Simulation summary

Q: What does PBE plus HSE06's difference at one k-point, with HSE06 band edges give for the O impurity in 7-µm-thick silicon with a doping concentration of 5.5 × 10¹⁴ cm⁻³?
A: The position of the first defect level above the top of the valence band is 0.838 eV and the position of the last level below the conduction band minimum (CBM) is 0.317 eV.